DFT results

ordered Cd0.5Mg0.125Zn0.375S0.25Te0.75 (space group Cm) was studied in PBEsol, where its formation enthalpy equals -0.5 eV per atom.
Within PET-MAD-S 1.6 (machine-learned potential), Sc4PSeS2 (space group Imma) is found to have a formation enthalpy of -2.0 eV per atom.
Within PBEsol, Ti2Ni5Pd (space group I4/mmm) is found to have a formation enthalpy of -0.5 eV per atom.
Within PET-OMat-S (machine-learned potential), ordered Hf0.25Ti0.75RhSi (space group Pm) is found to have a formation enthalpy of -1.0 eV per atom.
Li4Sr4BiSb3 (space group I4mm) was studied in r²SCAN, where its formation enthalpy equals -1.1 eV per atom.
Cd5HgS3Se3 (space group Cm) was studied in r²SCAN, where its formation enthalpy equals -0.7 eV per atom.
Nb4Co3Ir (space group Pm) was studied in r²SCAN, where its formation enthalpy equals -0.2 eV per atom.
Within LDA, CaPt2Ga2 (space group I4/mmm) (remark: doubtful: it includes the strain energy of another functional's geometry) is found to have a formation enthalpy of -0.8 eV per atom.
Within r²SCAN, Ti3VRu2Si4 (space group Amm2) is found to have a formation enthalpy of -0.8 eV per atom.
YbGa (space group Pm-3m) was studied in MS-PBEl (remark: doubtful: it includes the strain energy of another functional's geometry), where its formation enthalpy equals -0.6 eV per atom.
Within r²SCAN, Hg2MgZn7Se2Te8 (space group Cm) (remark: doubtful: it includes the strain energy of another functional's geometry) is found to have a formation enthalpy of -0.6 eV per atom.
Within MACE-MPA-0 (machine-learned potential), Hf4ZrCu (space group P4/mmm) is found to have a formation enthalpy of 0.0 eV per atom.
Within SOGGA, MnTa2F12 (space group P-1) (remark: doubtful: it includes the strain energy of another functional's geometry) is found to have a formation enthalpy of -3.0 eV per atom.
V2Mo2C3 (space group C2/m) was studied in PBEsol, where its formation enthalpy equals -0.4 eV per atom.
Within optB88-vdW, Cu2HfS3 (space group P21/m) (remark: doubtful: it includes the strain energy of another functional's geometry) is found to have a formation enthalpy of -1.0 eV per atom.
Ti4Rh8Ni3Pd (space group I4/mmm) was studied in r²SCAN, where its formation enthalpy equals -0.6 eV per atom.
Within HSE06, CaRhSb2 (space group R3m) (remark: doubtful: it includes the strain energy of another functional's geometry) is found to have a formation enthalpy of -0.8 eV per atom.
Within LDA, Sc5AgSe4S4 (space group Imm2) (remark: doubtful: it includes the strain energy of another functional's geometry) is found to have a formation enthalpy of -1.6 eV per atom.
Within r2SCAN+rVV10, Sb2STe2 (space group Pm) (remark: doubtful: it includes the strain energy of another functional's geometry) is found to have a formation enthalpy of -0.2 eV per atom.
NbRuP (space group Pnma) was studied in PET-OMat-S (machine-learned potential), where its formation enthalpy equals -0.8 eV per atom.
Within LDA, Ru4Co9Cu (space group P3m1) (remark: doubtful: it includes the strain energy of another functional's geometry) is found to have a formation enthalpy of 0.1 eV per atom.
Within GAM, Rb2NiH4 (space group I4/mmm) is found to have a formation enthalpy of -0.1 eV per atom.
Within PET-MAD-S 1.6 (machine-learned potential), ordered SnSi2.5Ge0.5C3 (space group R3m) is found to have a formation enthalpy of 0.3 eV per atom.
Re8CrFeSi6 (space group I-42m) was studied in PBEsol, where its formation enthalpy equals -0.2 eV per atom.
Within PET-MAD-S 1.6 (machine-learned potential), Zr3NbCu2 (space group P4/mmm) is found to have a formation enthalpy of 0.0 eV per atom.
ordered Ta1.5Nb2.5C3Si (space group P3m1) was studied in WC (remark: doubtful: it includes the strain energy of another functional's geometry), where its formation enthalpy equals -0.6 eV per atom.
Within HSE06, RuRh2Pt (space group I-4m2) (remark: doubtful: it includes the strain energy of another functional's geometry) is found to have a formation enthalpy of 0.0 eV per atom.
Within BEEF-vdW, Ta3SiGe4 (space group P-43m) is found to have a formation enthalpy of 0.9 eV per atom.
Within LDA, a 2D sheet of TiHfTaSe6 (space group Cm) (1-layer-thick film) (remark: doubtful: it includes the strain energy of another functional's geometry) is found to have a formation enthalpy of -1.0 eV per atom.
Within mBEEF, LaYSeS (space group R3m) (remark: doubtful: it includes the strain energy of another functional's geometry) is found to have a formation enthalpy of -2.1 eV per atom.
TiRu5Si4 (space group P4/mmm) was studied in PET-MAD-S 1.6 (machine-learned potential), where its formation enthalpy equals -0.7 eV per atom.
Ba2PdGa2 (space group C2/m) was studied in PET-MAD-S 1.6 (machine-learned potential), where its formation enthalpy equals -0.6 eV per atom.